Simulation summary

Al₃Pt₄Ti (I4/mmm) by r2SCAN (remark: without LO-TO splitting) → highest zone-center phonon frequency 384 cm⁻¹
Pd₂Pt (Cmcm) by r2SCAN (remark: without LO-TO splitting) → highest zone-center phonon frequency 214 cm⁻¹
GeTiO₄ (Cmmm), on the lattice of GeSiO4 by r2SCAN (remark: without LO-TO splitting) → highest zone-center phonon frequency 1028 cm⁻¹
In₂SiSTe₂ (P3m1) by PBEsol (remark: doubtful: it relaxed to a cell whose proportions differ from the given one's by over 8%; without LO-TO splitting) → highest zone-center phonon frequency 235 cm⁻¹
Ta3Rh5 (Cmmm) by MACE-MPA-0 (machine-learned potential) (remark: without LO-TO splitting) → highest zone-center phonon frequency 199 cm⁻¹
ordered Ta₀.₂₅Nb₀.₇₅Mo (Pmmm), +1.6% uniaxial strain along [010] by PBEsol (remark: without LO-TO splitting) → highest zone-center phonon frequency 256 cm⁻¹
cubic zirconium(IV) nitride, -1% biaxial strain in the (001) plane by PET-OMat-S (machine-learned potential) (remark: without LO-TO splitting) → highest zone-center phonon frequency 642 cm⁻¹
CuRh₂Mo (Pmmm) by HSE06 (remark: without LO-TO splitting) → highest zone-center phonon frequency 234 cm⁻¹